Q: What does r²SCAN give for ZnBiBaF7 [P21/c]?
A: The hole effective mass at 6 degrees from the crystallographic c direction is 6.2 mₑ, the hole mass along the b-axis is 8.7 mₑ and the mh at 6° to the (100) plane normal is 28 mₑ.

Task: estimate the r²SCAN+rVV10 result for BaGeTe3 [C2/m].
Answer: effective hole mass 11° away from the [10−1] direction 0.24 mₑ, hole mass along the b-axis 0.84 mₑ and effective hole mass 33° away from the [101] direction 2.6 mₑ

Task: estimate the r²SCAN+rVV10 result for CuBrCl4 [C2/c].
Answer: hole effective mass at 9° from the a axis 1.7 mₑ, hole effective mass mh* at 9° from the (001) normal 16 mₑ and hole mass along the b-axis 17 mₑ

Q: What does r²SCAN give for VAl2S4 [C2/m]?
A: The hole mass along the b-axis is 1.1 mₑ, the hole effective mass along [100] is 1.4 mₑ and the out-of-plane hole effective mass (⊥ ab) is 18 mₑ.